CaIrLa2 (R3m, No. 160), Gd-for-La substitution (site 1 of 2), 1 in 14 / DFT (PBEsol) / length of lattice vector a: 4.149 Å / c: 28.45 Å / average of the 3 shortest interatomic distances from the doping site: 2.779 Å / atomic volume change ΔΩ/Ω_0: -0.697 %
Pb3SeTe2 (C2/c, No. 15), (010) facet, 20.2 Å film / DFT-LDA / conduction band minimum below the vacuum level: 4.45 eV
MgTiO3 (P-1), (100) surface, 15.1 Å film / r²SCAN+rVV10 / surface energy per unit area: 1.00 J m⁻²
cubic perovskite BaFeO3, Mn-for-Fe substitution, 1 in 7 / DFT (PBEsol) / substitution energy E_sub: -1.09 eV
NiV7 (I4/mmm, No. 139), Cu-for-Ni substitution, 1 in 4 / OFR2 / density of states within about 0.4 eV of the Fermi energy: 1.162 states/eV per atom
S4Se2Sn3 (C2/m, No. 12), nanosheet, 2 layers / rev-vdW-DF2 / harmonic mean of the directional hole effective masses: 0.366 m₀
CaMg3Zn (P21/m, No. 11), (010) facet, 8.5 Å film / HSEsol / vacuum work function: 3.39 eV
ordered HfTaSe3.5Te0.5 (Pm, No. 6), neutral vacant Ta site (site 2 of 2), 24-atom cell / r²SCAN+D3(BJ) / density of states within about 0.4 eV of the Fermi energy: 0.299 states/eV per atom